Calculated properties

LAK run on WMo2Ge6 in C222, neutral Mo-on-Ge antisite (next to 5 Ge, 2 Mo and 3 W), 36-atom cell (remark: doubtful: the moment doesn't fit the electron count, so bands are partly filled on this k-mesh) finished: calculated ε(lowest unoccupied) − ε(highest occupied) = 0.000 eV
PBE+D3(BJ) run on monoclinic BiSbTe₃ in P2/m, monoclinic finished: calculated ε(lowest unoccupied) − ε(highest occupied) = 0.073 eV
DFT (PBE) run on tetragonal RuAl₂ in I4/mmm, tetragonal, (001) biaxial strain, ε∥ = -0.5% finished: calculated ε(lowest unoccupied) − ε(highest occupied) = 0.000 eV
PBE+D3(BJ) run on trigonal Sn₂PtS₄Se₂ in P3m1, trigonal finished: calculated ε(lowest unoccupied) − ε(highest occupied) = 0.137 eV